First-principles data

- clinoenstatite (magnesium metasilicate) (P2_1/c): DFT-PBEsol shortest distance between magnesium and a neighbouring atom 1.993 angstrom